DFT results

[r²SCAN+rVV10] In₅Ga₂P₂As₅ (Cm), Pb_In (site 1 of 5), 1 out of 20 (remark: doubtful): total magnetization of the cell = 0.333 μ_B, largest atomic spin magnetic moment = 0.041 μ_B
[r2SCAN meta-GGA] Ba₂LaRuO₆ (R3̄), Y_Ba, 1 out of 6 (remark: not the ground state): substitutional energy = -1.00 eV
[PET-OMat-S (machine-learned potential)] (112̄0) CaLaNi₄Ge₂ surface (P6̄m2), 10.2 Å slab: γ_surf = 1.19 J/m²
[DFT (PBEsol)] K2VCl3F (Immm), Se substituting for Cl (next to 1 V), 1 in 15 (remark: not the ground state): substitutional energy = 1.33 eV
[DFT (PBEsol)] Ni7Zn3 (C2/m), (010) surface, 3.6 Å film: average nearest-neighbour interatomic distance = 2.353 Å, z_max − z_min of the slab's atomic positions = 2.598 Å, shortest interatomic distance = 2.320 Å
[vdW-DF-cx] Sc₄GeN₃ (P6₃/mmc) (remark: doubtful: it includes the strain energy of another functional's geometry): E_f = -1.85 eV/atom
[DFT (PBEsol)] (1 0 0) Rb₄GaI₅ surface (I4), 22.5 Å slab: conduction band minimum below the vacuum level = 1.92 eV
[DFT (PBEsol)] HfTa₂WSi₂ (Fmm2), Al_Si, 1 out of 12: electronic DOS in a window of about ±0.4 eV centered on the Fermi energy = 0.608 states/eV per atom
[HSE06 hybrid DFT] BiIn3Te6, sheet: computed maximum gap around the Fermi energy = 0.570 eV, computed energy gap between occupied and unoccupied states = 0.570 eV
[HSE06 hybrid DFT] Ca₂ZrPd₉ (P4/mmm), neutral V_Ca, 24 atoms per supercell, pure elements as reference (remark: doubtful: it includes the strain energy of another functional's geometry): defect formation enthalpy ΔHf = 4.18 eV
[r²SCAN+D3(BJ)] SrAg2SiSSe3 (P1), neutral Se vacancy (site 3 of 3), 32-atom cell, from the pure elements: defect formation enthalpy ΔHf = 2.17 eV
[vdW-DF2] (0 1 0) rhodium(III) oxide surface (Pbcn), 5.2 Å slab (remark: doubtful: it includes the strain energy of another functional's geometry): γ_surf = 1.57 J/m²
[DFT (PBEsol)] BaPdSn (P213), (001) surface, 10.6 Å film: γ_surf = 0.78 J/m²
[DFT (PBEsol)] Pt₄Cu₅ (I4/mmm): electronic DOS in a window of about ±0.2 eV centered on the Fermi energy = 0.744 states/eV per atom
[r²SCAN+rVV10] CsPo (P63/mmc), (11-20) surface, 9.3 Å film (remark: doubtful): work function Φ = 3.21 eV
[HISS] (0 1 0) In₅N₂P₃ surface (Cm), 7.8 Å slab: ionization energy = 6.01 eV